PdPtTe2 (P-3m1), 1 + 1 superlattice; PBEsol; mean density of states in a window of roughly ±0.4 eV centred on E$_{F}$ 0.520 states/eV per atom